First-principles data

Task: estimate the r2SCAN on HSE06 geometries result for Y on Hf's site next to interstitial H in HfSiO4 (I41/amd) (charge -1, spin 1/2, about C1 symmetry, nucleus: O with 1 Si at 1.62 Å, 1 Hf at 2.14 Å and 1 Y at 2.25 Å, 1.99 Å from the atom with the most spin) (remark: this charge is never the stable one; in a test radical the isotropic part was over 25% off the all-electron value).
Answer: ¹⁷O Fermi contact term -59.8 MHz and anisotropic ¹⁷O hyperfine coupling constant b (A∥ = a + 2b) -12.6 MHz

Task: estimate the HSE06 result for a (V_N + 2H) defect near the interface of Si3N4 on the polar surfaces of GaN (a-Si3N4/GaN(000-1) N-face, interface 2, 1.4 Å into the a-Si3N4) (remark: one site in one model; the passivant doesn't stay bonded at the defect; not checked against measurements).
Answer: reaction energy ΔE of passivation by atom exchange with H2 molecules, for a Fermi level in the middle of the GaN band gap (ΔE < 0 if exothermic) -1.69 eV